Computed values

calcium rhodium nickel silicide CaRhNiSi₂ (I4̄m2) by HSE06 -> electronic density of states near the Fermi level (within about 0.4 eV) 0.406 states/eV per atom
V-Ru-Zn compound VRu₂Zn (Fm3̄m), neutral v_Zn, calculated in a cell of 32 atoms by r2SCAN+SOC -> electronic density of states near the Fermi level (within about 0.4 eV) 0.889 states/eV per atom